phonons alone in r2SCAN, at 300 K predicts that cubic Sc4P3S [Pm-3m] (spin-orbit: if heavy) has a phonon-limited resistivity at 300 K in r2SCAN, with any correction for spin-orbit coupling of 15.18 μΩ cm and a mean free path of electrons at 300 K in r2SCAN, with any correction for spin-orbit coupling of 15.4 nm.

r2SCAN+rVV10 predicts that PbHg3Ti4O12 [Im-3] has a formation energy of -2.27 eV/atom.